First-principles data

We ran scalar-relativistic CCSD(T) on the isolated neutral Ar–In diatomic system (lowest electronic state found, relative to the separate atoms) (remark: not checked against measurements) and found that its interatomic potential energy U(r) at r = 0.7 Å is 557.7 eV, its interatomic potential energy U(r) at r = 0.8 Å is 337.5 eV, its interatomic potential energy U(r) at r = 0.9 Å is 214.2 eV, its interatomic potential energy U(r) at r = 1 Å is 142.0 eV, its interatomic potential energy U(r) at r = 1.1 Å is 96.94 eV and its interatomic potential energy U(r) at r = 1.2 Å is 67.18 eV.
When HexSH adsorbed on amorphous SiO2 with 2.1 OSiMe3 and 2.1 OH per nm² (coverage 0.69 per nm², intact) is calculated with HSE06-D3//r²SCAN+rVV10 (remark: not checked against measurements; one small patch, and a learned potential made the glass; the surface is metastable, as it has a lower form), the electronic adsorption energy ΔE_ads, exothermic negative is -0.73 eV.
When the reaction Ru(tmm)* → Ru* + tmm* on Ru(10-15) (tmm: trimethylenemethane) is calculated with RPBE//rev-vdW-DF2 (remark: this method puts whole depositions too far uphill), the reaction energy E_rxn, non-interacting separate adsorbates is 0.02 eV.
We ran r2SCAN on a Zn atom (bonded to 5 O; 3.02 Å from the defect) at an O vacancy (charge 0; the missing O was bonded to 3 In and 1 Zn; nearest metals Zn at 1.6 Å, In at 2.0 Å, In at 2.3 Å, In at 2.5 Å and Zn at 3.0 Å) in amorphous InGaZnO₄ (remark: not checked against measurements; a learned potential made the glass; with the core hole its sign may differ) and found that its initial-state Zn 1s core-level binding energy shift relative to the Zn average in the defect-free film is 0.06 eV and its initial-state chemical shift of the Zn 1s XPS binding energy from the same atom's defect-free value is 0.04 eV.